Simulation summary

We ran HSE06-D3(BJ)//r²SCAN+rVV10 with a ωB97M-V cluster correction on the etch step (*O)3Si(CH3) + CF3(g) → (*O)3Si(CH2•) + CHF3(g) (CF3• taking H) on α-cristobalite SiO2(101) with 4.9 single silanols per nm² (1.63 nm² cell) (remark: not checked against measurements) and found that its ΔE_ads prior to reaction (< 0 when bound) is -0.20 eV, its overall reaction energy (isolated reactants to isolated products) is -0.16 eV, its reaction energy before product desorption (relative to isolated reactants) is -0.41 eV and its desorption energy of the gas-phase product is 0.25 eV.
We ran HSE06 on a zirconium-for-hafnium substitution neighboring a scandium-for-hafnium substitution in monoclinic hafnium dioxide (charge 0, spin 1/2, about C1 symmetry, nucleus: Zr with 7 O at 2.02 to 2.28 Å, part of the defect, 3.77 Å from the atom with the most spin) (remark: the isotropic part is numerically unsure by about 3 MHz; the isotropic part lacks core polarization) and found that its ⁹¹Zr principal hyperfine coupling constant of smallest magnitude is 0.24 MHz, its ⁹¹Zr hyperfine interaction tensor eigenvalue of second-largest magnitude is 0.47 MHz and its ⁹¹Zr principal hyperfine coupling constant of largest magnitude is 0.55 MHz.